Calculated properties

r²SCAN gives Ba2Y2Zn8O13 (P1) an enthalpy of formation of -2.24 eV/atom. Boltzmann equation in r2SCAN+rVV10, with Cu's mass set to 160 predicts that SnAlCuS₄ (Imma) (temperature: 300, mass of: Cu, mass: 160.0) has an orientation-averaged phonon thermal conductivity at 300 K from the Boltzmann transport equation using r²SCAN and a modified mass for one element of 4.72 W m-1 K-1, a lattice thermal conductivity along the most conductive direction at 300 K (BTE, r2SCAN, atomic mass of one element changed) of 4.94 W m-1 K-1, a lattice thermal conductivity along the least conductive direction at 300 K (BTE, r2SCAN, one element's atomic mass modified) of 4.56 W m-1 K-1, a lattice thermal conductivity anisotropy κ_max/κ_min at 300 K with one element's mass changed (BTE, r2SCAN) of 1.08, a κ_lat (avg., isotopically pure, 300 K, r2SCAN-BTE, mass of one element modified) of 4.78 W m-1 K-1 and a mean fractional linewidth ⟨Γ/ω⟩ at T = 300 K from the phonon BTE (r2SCAN, one element assigned a different mass) of 1.95 %. G0W0 with spin-orbit coupling predicts that ScInTe3 (Cmc21) has a calculated VBM–CBM gap of 1.44 eV. r²SCAN predicts that PdRhSr₄ (C2/c) has a Fermi velocity (RMS average) of 4.03 10⁵ m/s, an intraband plasma frequency for a-axis polarisation of 2.55 eV, a ħω_p,b of 1.78 eV and an ω_p,c of 3.03 eV. Boltzmann equation in r2SCAN predicts that CaO₃ (Aea2) has a coherence fraction κ_C/(κ_P + κ_C) at 300 K from r2SCAN BTE calculations of 13.38 %, a lattice thermal conductivity anisotropy κ_max/κ_min at 300 K (r2SCAN) of 1.14, a smallest principal value of the lattice thermal conductivity tensor at 300 K calculated with the r²SCAN functional of 2.76 W m-1 K-1, a r2SCAN average phonon linewidth-to-frequency ratio at 300 K of 5.7 % and a mean κ_lat at T = 300 K obtained by solving the phonon Boltzmann equation with r2SCAN force constants of 3.00 W m-1 K-1. r²SCAN gives IrSc₂ (Fd3̄m) a bulk modulus B_0 of 123 GPa. r²SCAN predicts that the (30-31) surface of GdRu3B2 (P6/mmm) has a work function Φ of 3.96 eV. r2SCAN, from the optical spectrum predicts that Hg₂Ac (P6/mmm) has a ħω_p (Drude) of 4.73 eV.